Calculated properties

formula	symmetry	system	functional	remark	result
hydroxylated m-HfO2(-111) surface, 2.3 terminal OH groups and 2.3 bridging OH groups per nm²	-	ordered monolayer of the silanetriol C8H20O3Si (O-H* + R-Si(OH)3 → O-Si(OH)2R* + H2O, R = octyl), 4.58 molecules per nm², 2 per cell	r²SCAN+rVV10 on rev-vdW-DF2 geometries	not checked against measurements; the silanes aren't cross-linked	SAM formation energy per molecule vs the unfunctionalized surface and gas-phase precursor (negative if exothermic) -1.73 eV
GaAs	F-43m	Sb on As's site at the As core of the perfect 60° dislocation, Burgers vector 1/2⟨110⟩, line along ⟨110⟩, glide plane (111), core structure: glide set, with a 5/7 ring and a single period, one defect per 16.0 Å of line	HSE06 on r²SCAN geometries	the same calculation in r2SCAN missed its lab check in Si	defect–dislocation interaction energy at defect charge q = 0, with attraction counted as positive 0.38 eV
amorphous phase of La2O3	-	one He atom, at one cell's lowest site, centred 0.63 Å from the nearest atom of the undisturbed glass, closest contact He to La 2.69 Å	r²SCAN+rVV10	not checked against measurements; a learned potential made the glass; bonds of the glass change; counted from a lower form of the glass	dissolution energy (referenced to the free gas, negative if favorable) 0.21 eV; ΔZPE of dissolution 0.05 eV
H interstitial near the amorphous HfO2/monolayer WS2 interface	-	4.3 Å into the amorphous HfO2 from interface 1, bonded to 1 Hf + 1 O at charge +1, bonded to 2 Hf at charge -1	r²SCAN+rVV10	one site in one model; one charge is only metastable; the same calculation in HSE06 missed its lab check	E(+1/0) − Ev, 1L-WS2 3.79 eV
gas-phase reaction Hf(MeCp)2(CH3)2 + Si(OH)(NH2)3 → Hf(OSi(NH2)3)(MeCp)2(CH3) + CH4	-	second reactant: a molecular model of a silanol on nitride; surface modeled: silicon nitride	transition-state theory with Eckart tunneling on ωB97M-V//ωB97X-D3(BJ)	not checked against measurements	log10 k at 100 °C (high-pressure limit, k in cm³ molecule⁻¹ s⁻¹) -19.1; log10 k at 200 °C (high-pressure limit, k in cm³ molecule⁻¹ s⁻¹) -18.9; log10 k at 300 °C (high-pressure limit, k in cm³ molecule⁻¹ s⁻¹) -18.7; log10 k at 400 °C (high-pressure limit, k in cm³ molecule⁻¹ s⁻¹) -18.6
anatase TiO2(101), bare	-	reaction TiCl4 → TiCl3* + Cl* (dissociative adsorption), 1.16 nm² cell	r²SCAN+rVV10	-	vacuum-referenced highest occupied level of the unreacted slab -7.85 eV; slab LUMO energy relative to vacuum before the reaction step -4.97 eV; μz(TS) − μz(initial surface) per cell with z pointing out of the surface -0.28 e Å
In-Ga-Zn oxide (amorphous, 3:1:1 metal atomic ratio)	-	Ga atom (bonded to 5 O; 3.49 Å from the defect) at an O vacancy with one H 3.6 Å away (charge -1; as H on metal; the missing O was bonded to 2 In and 1 Zn; the metals nearest to the vacant site are In at 1.6 Å, In at 2.1 Å, In at 2.2 Å, Zn at 2.6 Å and Zn at 3.1 Å)	DFT (r2SCAN)	such values missed their lab check; a learned potential made the glass; it may ionize in a larger cell; metals trap two of the electrons, and in HSE06 such forms are almost never as stable as charge +1; the sign means little, as η is near 1	⁷¹Ga C_Q 22.5 MHz; asymmetry parameter η of the electric field gradient tensor 0.95
bare Ta(110)	-	C atom (in CO; bonded to O, and to 4 Ta of the surface) of the adsorbed product of the step W(CO)5* → W(CO)4* + CO* (earlier: W(CO)6 dissociates at its bond to CO), coverage 0.81 per nm²	r²SCAN on r²SCAN+rVV10 geometries	the product may have lower forms	Bader effective charge of carbon in the ground state -0.40 e; final-state Bader charge of C, including the core-hole charge -0.82 e; Bader electrons gained by the adsorbate upon core-hole creation (overestimates the charge transfer) 1.02
a-SiO2 with a free-OH surface coverage of 1.4 groups/nm²	-	etch step (*O)2SiF2 + HF(g) + NH3(g) → (*O)SiF3 + *OH + NH3(g) (HF breaking the Si-O back bond, with NH3 as the proton's relay; once the site has reacted with 1 HF), at the Si that starts bonded to F at 1.58, F at 1.58, O at 1.59 and O at 1.60 Å, whose 1.60 Å bond breaks, 1.45 nm² cell	RPBE//r²SCAN+rVV10	not checked against measurements; a better way to the gas may need less; one patch of a glass that a learned potential made; one site of one small amorphous model; the surface is metastable, as it has a lower form	desorption energy E_des of the volatile product 0.28 eV
orthorhombic NiSi	Pnma, no. 62	N-N pair (N off-centre on a vacant Ni site), MnP type structure, 96-site supercell, 5.44 Å apart, on lattice sites 4.08 Å apart, sharing no host neighbours, each N beside 3 Si and 1 Ni	DFT (r2SCAN)	-	V_rel(pair) − ΣV_rel(isolated defects) -0.7 Å3; maximum host-atom displacement 0.55 Å; QTAIM atomic charge q(N) -2.18 e; shorter of the 2 distinct N–Si nearest-neighbour distances 1.80 Å; longer of the 2 distinct N–Si nearest-neighbour distances 1.81 Å; N displacement from the ideal lattice site (smaller of 2 distinct values) 1.00 Å
Rh(cyclo[CCH2CH2CHCHCH2CH2CH]) on O-precovered Rh(211) (15.0 O atoms/nm²)	-	1.07 nm² cell	optB88-vdW//rev-vdW-DF2	the same calculation in rev-vdW-DF2 missed its lab check on clean surfaces; the surface itself rearranges; the search may have missed a lower arrangement of the layer; the clean surface was searched harder than the layer	change in E_ads with respect to the pristine surface (positive = less strongly bound) 1.30 eV
reaction Ru(CH2CHCHCH2)(PhEt)* → Ru(cyclo[C(CHCH3)CHCHCHCHCH])(CH2CHCHCH2)* + H* on Ru(0001) precovered with 0.6 PhEt per nm²	-	1.59 nm² cell, PhEt: ethylbenzene	rev-vdW-DF2	the barrier may be far too high, as the path may not begin at the reactant's lowest pose	ν‡ (magnitude of the imaginary frequency, fixed slab) 829 cm⁻¹; Q_ads^TS (Bader, net) -0.62 e; ZPE correction to Ea,fwd -0.14 eV
In-Ga-Zn oxide (amorphous, 1:3:6 metal atomic ratio)	-	Zn atom (bonded to 4 O; 3.47 Å from the defect) at interstitial H (charge -1; as a hydroxyl; nearest metals Ga at 2.5 Å, Zn at 2.7 Å, Ga at 2.8 Å, Zn at 2.9 Å and In at 2.9 Å)	HSE06 on r²SCAN geometries	such values missed their lab check; a learned potential made the glass; metals trap two of the electrons, and in HSE06 such forms are almost never as stable as charge +1; includes a lasting rearrangement of the glass	⁶⁷Zn quadrupole coupling constant (C_Q) 19.2 MHz
WC	P-6m2	Sn migration by the vacancy mechanism, on W's site, paired with a vacancy of W	optB86b-vdW on r²SCAN geometries	not checked against measurements; activation energies built on it missed their lab check	in-plane migration barrier, (001) plane 4.10 eV; upper bound on the barrier to 3D long-range migration, Em 4.13 eV; E_saddle,max (solute hops) − E_min (solute–vacancy pair) 1.33 eV
Si0.5Ge0.5(100), with OH on each dimer's Si and H on its Ge, on alternate sides of the row	-	band of the umbrella of CH3 bonded to N (6 modes per cell) at the reacting site after the step O-H* + Hf(NMe2)4 → O-Hf(NMe2)3* + HNMe2, 1.2 nm² cell	rev-vdW-DF2	one random arrangement of the alloy; the product may have lower forms	intensity-weighted ⟨ν̃_harm⟩ 1410 cm⁻¹
BiSbTe3	P2/m	interstitial Ni, an ordered alloy	r²SCAN+rVV10	-	QTAIM charge of the Ni atom with the defect in the +2 charge state 0.44 e; QTAIM charge of the Ni atom with the defect in the 0 charge state -0.04 e